Simulation summary

| Compound | Symmetry | Theory | Result |
|---|---|---|---|
| CsTiI3 | #15 | r²SCAN+U+rVV10 | E(VB) − E(VB−1) in the spin channel of the valence-band maximum 0.00 eV |
| CoAuSe2 | #194 | r2SCAN meta-GGA | absorptive part of the interband relative permittivity at 3 eV 8.1; absorptive part of the interband relative permittivity at 5 eV 6.8 |
| Ca2Ni3RuAs4 | #115 | r2SCAN meta-GGA | DOS at EF 0.55 per eV per atom |
| TlPuCl6 | #148 | r²SCAN+rVV10 | μ_Pu 3.20 Bohr magnetons; μ_Cl -0.06 Bohr magnetons |
| Ba2CuO4 | #139 | r2SCAN meta-GGA | absorptive part of the interband relative permittivity at 3 eV 1.9; absorptive part of the interband relative permittivity at 5 eV 0.19 |
| Ruddlesden-Popper Ba2ZrO4 | I4/mmm | r2SCAN meta-GGA | effective mass of electrons 0.57 m₀ |
| NiRu3Sb12 | #148 | HSE06 hybrid DFT | calculated band-gap energy 0.0 eV |
| Au8InGe2 | #12 | r2SCAN meta-GGA | zz component of the In electric-field-gradient tensor in its principal axis system -11.0 ×10²¹ V/m²; quadrupole asymmetry parameter for indium 0.34; unsigned quadrupole coupling constant (QCC) of In 205 MHz; highest zero-field quadrupole resonance frequency of the In nuclei 33.8 MHz; zz component of the Ge electric-field-gradient tensor in its principal axis system -2.90 ×10²¹ V/m²; quadrupole asymmetry parameter for germanium 0.42 |
| MnInCr4Se8 | #216 | r2SCAN meta-GGA | bulk modulus K 69 GPa |
| Mg4Ag | #87 | r2SCAN meta-GGA | (ρλ)_max (worst transport axis) 15.2 ×10⁻¹⁶ Ω m² |
| CaCoGe2O6 | #15 | r²SCAN+U | calculated minimum vertical gap between the valence and conduction bands 2.62 eV |
| Sr3YCrO6 | #167 | r²SCAN+U | zz component of the Cr electric-field-gradient tensor in its principal axis system -0.31 ×10²¹ V/m²; quadrupole asymmetry parameter for chromium 0.00; unsigned quadrupole coupling constant (QCC) of Cr 1.14 MHz; highest zero-field quadrupole resonance frequency of the Cr nuclei 0.569 MHz; zz component of the O electric-field-gradient tensor in its principal axis system 3.32 ×10²¹ V/m²; quadrupole asymmetry parameter for oxygen 0.41 |
| Ba3PuO6 | #14 | r²SCAN+U | Pu-projected spin moment magnitude from a calculation with spin-orbit coupling 1.95 Bohr magnetons |
| Li8Nd7Ge10 | #65 | r2SCAN meta-GGA | ħω_p 1.90 eV; Fermi-surface rms average of vF 4.36 ×10⁵ m/s; product of electrical resistivity ρ and carrier mean free path λ 63.8 ×10⁻¹⁶ Ω m²; ħω_p,min 1.15 eV; ωp,max 2.49 eV; best-axis ρλ 39.6 ×10⁻¹⁶ Ω m² |
| K3CuCd2F9 | C2/m | HSE06 hybrid DFT | calculated minimum vertical gap between the valence and conduction bands 4.13 eV |
| C8H26O4Pt2 | #2 | r²SCAN+rVV10 | average volume per atom 8 Å³/atom |